Simulation summary

Task: estimate the r2SCAN meta-GGA result for NdNiGa2 (Cmmm).
Answer: unscreened plasma frequency 4.44 eV, Fermi-surface rms average of vF 5.04 ×10⁵ m/s, λ × ρ0 13.0 ×10⁻¹⁶ Ω m², minimum unscreened plasma frequency 2.25 eV, largest intraband plasma frequency 5.34 eV and figure of merit ρλ along the optimal transport axis 8.77 ×10⁻¹⁶ Ω m²

Q: What does r2SCAN+rVV10 give for C11H8Fe2O8S3 (P-1)?
A: The number of 2p electrons per oxygen atom in filled states is 4.4, the normalized first moment of the occupied O 2p projected density of states about the VBM is -5.90 eV, the number of 3p electrons per sulfur atom in filled states is 3.9 and the normalized first moment of the occupied S 3p projected density of states about the VBM is -3.12 eV.

Q: What does r2SCAN meta-GGA give for V2Ni9Sn (P4/mmm)?
A: The principal EFG component Vzz at the V site is 0.69 ×10²¹ V/m², the vanadium electric field gradient (EFG) asymmetry parameter is 0.00, the V NQCC (absolute value) is 0.865 MHz, the position of the highest-frequency peak in the vanadium NQR spectrum is 0.185 MHz, the principal EFG component Vzz at the Sn site is 1.86 ×10²¹ V/m² and the tin electric field gradient (EFG) asymmetry parameter is 0.00.

Q: What does r2SCAN+rVV10 give for Ag1 Bi2 La1 (P4/nmm)?
A: The CIELAB lightness L* is 77, the colour parameter a* is -1, the b* value is -1 and the C* is 1.

Q: What does r2SCAN+rVV10 give for C7H7BrN2S (P-1)?
A: The principal EFG component Vzz at the S site is 21.4 ×10²¹ V/m², the sulfur electric field gradient (EFG) asymmetry parameter is 0.42, the S NQCC (absolute value) is 35.9 MHz, the position of the highest-frequency peak in the sulfur NQR spectrum is 18.5 MHz, the principal EFG component Vzz at the Br site is 73.2 ×10²¹ V/m² and the bromine electric field gradient (EFG) asymmetry parameter is 0.08.

Task: estimate the r2SCAN+U result for Ac2NbVO6 (R-3).
Answer: electron eff. mass (ab plane) 1.6 m0 and conduction-band effective mass along c 1.6 m0

Q: What does r2SCAN meta-GGA give for LaRhGa4Ge2 (P4/mmm)?
A: The shortest Ge–Ge bond length is 2.40 Å, the nearest-neighbour bond length d(Rh–Ga) is 2.55 Å and the nearest-neighbour bond length d(La–Ge) is 3.33 Å.

Q: What does r2SCAN meta-GGA give for Al8 Y1 (I4/mmm)?
A: The unscreened Drude plasma frequency ħω_p is 6.31 eV, the ħω of the lowest plasmon is 15.23 eV, the plasmonic quality factor −ε1/ε2 at 633 nm is 0.76, the solar absorptance at zero transmittance is 20 %, the luminous transmittance T_lum for a 10 nm thin film is 9 % and the width of the hyperbolic region is 0.00 eV.

Task: estimate the HSE06 hybrid DFT result for Ag1 F12 P2 (P-1).
Answer: computed band gap Eg 2.92 eV

Q: What does r2SCAN meta-GGA give for Co5 Ga4 Nb1 (P4/mmm)?
A: The number of 4p electrons per gallium atom in filled states is 2.4 and the occupied Ga 4p band centre relative to EF is -4.49 eV.

Task: estimate the r2SCAN+rVV10 result for C8H6Br2O (P2_12_12_1).
Answer: formation energy from the elements -0.10 eV/atom

Task: estimate the HSE06 hybrid DFT result for MnRhPuO6 (C2/c).
Answer: computed direct gap Eg^dir 1.33 eV

Task: estimate the r2SCAN meta-GGA result for Ca2 Cu1 Ga4 Zn3 (P-4m2).
Answer: nearest-neighbour bond length d(Zn–Ga) 2.48 Å, nearest-neighbour bond length d(Cu–Ga) 2.49 Å and nearest-neighbour bond length d(Ca–Ga) 3.19 Å

Q: What does r2SCAN meta-GGA give for Co1 Fe2 Si1 (Pmmm)?
A: The nearest-neighbour bond length d(Co–Si) is 2.42 Å and the shortest Fe–Fe bond length is 2.42 Å.

Q: What does r2SCAN+rVV10 give for Ag2 Cl7 K3 (I4/mmm)?
A: The unscreened Drude plasma frequency ħω_p is 2.55 eV, the unscreened plasma energy (minimum over polarisation directions) is 0.24 eV, the ħω of the lowest plasmon is 1.88 eV, the optical transparency window width ΔE above the plasmon is 3.93 eV, the plasmonic quality factor −ε1/ε2 at 633 nm is 0.38 and the solar absorptance at zero transmittance is 57 %.

Task: estimate the r2SCAN+rVV10 result for Cl5 Na1 Sn1 Tl2 (Cmc2_1).
Answer: convex hull distance ΔE_hull 76 meV atom⁻¹, E_coh 3.12 eV/atom, calculated density 4.68 g/cm^3 and heat of formation with spin-orbit effects included -1.315 eV/atom

Q: What does r2SCAN+rVV10 give for Ag1 Cl5 Pb1 Zn1 (C2/c)?
A: The average atomic basin volume of silver from Bader analysis is 24.0 Å³, the average atomic basin volume of lead from Bader analysis is 24.7 Å³, the average atomic basin volume of zinc from Bader analysis is 12.7 Å³ and the average atomic basin volume of chlorine from Bader analysis is 31.7 Å³.

Task: estimate the r2SCAN shifted to the HSE06 gap result for F8 Gd2 Pb1 (C2/m).
Answer: n∞ 1.68, high-frequency dielectric constant 2.81, real part of the complex refractive index at 589 nm 1.69, zero-frequency electronic birefringence Δn(0) 0.029, Δn(589 nm) 0.029 and Abbe no. 61

Q: What does r2SCAN meta-GGA give for La3 Pt4 Si2 (C2/m)?
A: The formation energy from the elements is -1.22 eV/atom.

Q: What does r2SCAN shifted to the HSE06 gap give for As3 O9 Ru1 (P-1)?
A: The computed absorption onset energy minus bandgap is 0.15 eV, the direct optical absorption onset E_onset at 10 μm⁻¹ is 3.62 eV, the direct contribution to the absorption coefficient at 589 nm is 0.00 per μm and the theoretical maximum power conversion efficiency of a 0.5 μm thick solar cell from direct absorption is 5.0 %.

Task: estimate the r2SCAN+U result for Cr1 Cs1 F6 Mg1 (P312).
Answer: magnetic moment at the Cr site 2.42 μ_B

Q: What does r2SCAN meta-GGA give for Au1 O2 Y2 (I4/mmm)?
A: The elastic modulus c11 is 166 GPa, the elastic modulus c12 is 79.3 GPa, the elastic modulus c13 is 50.4 GPa, the elastic modulus c33 is 149 GPa, the elastic modulus c44 is 16.9 GPa and the elastic modulus c66 is 80.1 GPa.

Q: What does r2SCAN meta-GGA give for Ag4 Bi1 P10 (R3m)?
A: The volume-specific absorption cross-section σ_abs/V of a small sphere in H₂O (400–700 nm) is 7.9 μm²/μm³ and the volume-specific absorption cross-section σ_abs/V of a small sphere in H₂O (700–1350 nm) is 4.4 μm²/μm³.

Q: What does r2SCAN meta-GGA give for YTa3C4 (Cmmm)?
A: The mean Bader charge on yttrium atoms is 1.75 e, the mean Bader charge on tantalum atoms is 2.02 e and the mean Bader charge on carbon atoms is -1.95 e.